monoclinic Cu₂AgNi₃O₆ (C2/m, #12) was studied in CHGNet 0.3.0 (machine-learned potential), where its transverse elastic wave velocity in the polycrystal equals 1.675 km s⁻¹ and its ΘD (elastic) equals 252.1 K.